crystal; theory; separation in the product of the rhodium and chlorine atoms whose bond was cleaved [angstrom]; BO_Mayer(Rh–Cl) of the broken bond in the product; Rh–Si internuclear separation for the product's new bond [angstrom]; product Mayer bond order for the newly created Rh–Si bond; Si–Cl internuclear separation for the product's new bond [angstrom]; product Mayer bond order for the newly created Si–Cl bond
formation of Rh(SiH2Cl)Cl2 from RhCl3 and SiH2 via gas-phase insertion; ωB97X-D3(BJ); 3.43; 0.05; 2.34; 0.88; 2.05; 1.15